Computed values

Compound & Symmetry & Case & Method & Remark & Result & measured \\
\hline
(001)-oriented orthorhombic Co$_5$Ga$_6$ surface & No. 71 & - & DFT (r2SCAN) & - & surface energy per unit area 1.47 J/m^2 & - \\
monoclinic Ba$_{15}$CaCu$_{16}$O$_{24}$ & No. 8 & - & DFT (r2SCAN) & - & ΔH$_f$ -1.84 eV/atom & - \\
BiScSe3 & R3m & - & vdW-DF3-opt2 & - & ΔH$_f$ -1.03 eV/atom & - \\
trigonal TlNb$_6$Te$_8$ & No. 147 & - & r2SCAN+rVV10 & - & ΔH$_f$ -0.54 eV/atom & - \\
trigonal Ta$_3$SeI$_3$Br$_4$ & No. 156 & - & rev-vdW-DF2 & - & ρ 7.12 g/cc; ΔE vs. competing phases 16 meV/atom & - \\
(110)-oriented tetragonal HfNbN$_2$ surface & No. 123 & - & DFT (r2SCAN) & - & E$_{vac}$ − E$_F$ 2.60 eV & - \\
orthorhombic Sr$_2$CuO$_3$ & No. 71 & - & r2SCAN+rVV10 & - & ρ 5.55 g/cc; ΔE vs. competing phases -35 meV/atom; energy of cohesion 5.14 eV/atom & - \\
(100)-oriented monoclinic Y$_2$GeO$_5$ surface & No. 15 & - & band alignment (HSE06, as a correction to r2SCAN) & about 0.7 eV less on a face of like energy & HSE06 conduction band offset relative to InP 2.91 eV & - \\
orthorhombic Ti$_3$Se & No. 63 & - & DFT (r2SCAN) & - & average volume per atom 16.3 Å³ per atom & - \\
Ag2ZnSiS4 & Pc & (032) surface & r2SCAN+rVV10 & perhaps lowered by a distortion & surface energy per unit area 0.50 J/m^2 & - \\
Ti5VFe4 & P4/mmm & - & DFT (r2SCAN) & - & bulk modulus B$_0$ 177 GPa & - \\
hexagonal BaPt$_5$ & No. 191 & - & DFT (r2SCAN) & - & average volume per atom 19.4 Å³ per atom & - \\
hexagonal C$_6$O$_3$N$_6$ & No. 176 & Se substituting for N ($\mathrm{Se_{N}}$) & the study of a defect in HSE06 (with r2SCAN+rVV10's lattice and size correction) & - & HSE06 donor ionization energy 2.22 eV; HSE06 defect acceptor level above the VBM 3.23 eV; depth of the deepest CTL from the closest band edge (HSE06 hybrid functional) 1.41 eV & - \\
(31-2)-oriented monoclinic Y$_4$ZrN$_5$ surface & No. 12 & - & DFT (r2SCAN) & on (31−2), with the saddle 0.29 eV below the gas & E$_a$(NH$_3$(g) dissociative adsorption, r2SCAN) 0.00 eV & - \\
rhombohedral Ba$_3$(AsO$_4$)$_2$ & No. 166 & - & r2SCAN, Reuss's bound at 300 K & - & Reuss bulk modulus K$_R$ at 300 K (r2SCAN) 71.0 GPa & - \\
monoclinic BaP$_3$ & No. 12 & - & hybrid DFT (HSE06) & - & calculated E$_{gap}$ 1.20 eV & - \\
(310)-oriented monoclinic Zr$_8$C$_2$N$_3$ surface & No. 12 & - & DFT (r2SCAN) & - & E$_{vac}$ − E$_F$ 3.32 eV & - \\
orthorhombic Sr$_2$SnS$_4$ & No. 40 & - & r2SCAN+rVV10 & - & magnetic moment per atom 0.00 Bohr magnetons per atom & - \\
tetragonal CuCd$_2$InS$_4$ & No. 121 & - & DFT (r2SCAN) & - & calculated E$_g$^dir 0.60 eV & - \\
(001)-oriented tetragonal Hf$_4$TaN$_4$ surface & No. 87 & - & the study of adsorption in BEEF-vdW (on RPBE's structures) & - & σ$_{BEEF}$-vdW(ΔE$_{ads}$(H)) 0.10 eV & - \\
tetragonal CaNd$_2$Te$_4$ & No. 122 & - & hybrid DFT (HSE06) & 4f levels left out & calculated E$_g$^dir 1.73 eV; calculated energy gap including spin-orbit interaction 1.43 eV & - \\
trigonal Er$_2$PCl$_2$ & No. 164 & - & r2SCAN+D4 & - & rigidity modulus 20 GPa; modulus of elasticity 50 GPa & - \\
half-Heusler VFeSb & - & - & DFT (r2SCAN) & - & bulk modulus B$_0$ 66 GPa & - \\
titanite-type CaAlSiO$_4$F & - & - & hybrid DFT (HSE06) & - & calculated E$_{gap}$ 7.27 eV & - \\
monoclinic Ca$_2$GaGeN & No. 11 & - & r2SCAN+rVV10 & - & magnetic moment per atom 0.00 Bohr magnetons per atom & - \\
(101)-oriented orthorhombic Li$_2$SrMg$_{10}$ surface & No. 69 & - & DFT (r2SCAN) & - & surface energy per unit area 0.68 J/m^2 & - \\
Cu2HgSnS4 & I-42m & interstitial Mg & a hydrogen-like model (on r2SCAN's band mass) & a hydrogen-like estimate & donor CTL below the CB minimum 0.00 eV; min(E$_T$ − E$_V$, E$_C$ − E$_T$) for the deepest defect level 0.01 eV & - \\
orthorhombic SrZnSnSe$_4$ & No. 43 & - & hybrid DFT (HSE06) & - & calculated E$_g$^dir 2.73 eV; calculated energy gap including spin-orbit interaction 2.60 eV & SrZnSnSe4 (orthorhombic): band gap = 2.14 eV \\
cubic Mg$_3$ZnTe$_4$ & No. 215 & - & QSGW & - & calculated E$_{gap}$ 3.89 eV & - \\
hexagonal Ti$_2$IrAl$_3$ & No. 194 & - & DFT (r2SCAN) & - & ρ 6.59 g/cc; ΔE vs. competing phases 56 meV/atom; energy of cohesion 5.26 eV/atom; DOS at E$_F$ 0.51 per eV per atom & - \\
SrLu7W8O32 & P1 & - & r2SCAN+U & - & average volume per atom 12.0 Å³ per atom & - \\
orthorhombic SiSe$_2$ & - & - & rev-vdW-DF2 & - & calculated E$_{gap}$ 1.44 eV & SiSe2 (phase not stated): band gap = 2.4 eV \\